First-principles data

We ran HISS on strontium iron niobate (space group C2/m) (+2.4% uniaxial strain along [010]) (remark: not the ground state) and found that its calculated electronic band gap is 3.62 eV. In experiments on unstrained Sr2FeNbO6 (cubic double perovskite, Fm-3m), the band gap is 2.06 eV.

We ran DFT (r2SCAN) on Ti₂PtAl₃ (space group P6₃/mmc) (+3% biaxial strain in the (0001) plane) and found that its electronic density of states near the Fermi level (within about 0.4 eV) is 0.469 states/eV per atom, its spin polarization near the Fermi level is -14.97 % and its maximum spin magnetic moment on a single atom is 1.072 μB.

We ran DFT (r2SCAN) on In₂Ga₃As₂Bi₃ (space group Imm2) (+1.5% biaxial strain in the (001) plane) and found that its cell parameter a is 4.470 Å, its lattice constant b is 4.481 Å, its cell parameter along the c axis is 30.91 Å, its density is 6.522 g cm⁻³, its mean NN distance is 2.682 Å and its shortest In–neighbor distance in the first coordination shell is 2.683 Å.

We ran PBEsol+DMFT on Cr₄NiGaS₈ (space group F-43m) and found that its calculated electronic band gap is 0.00 eV.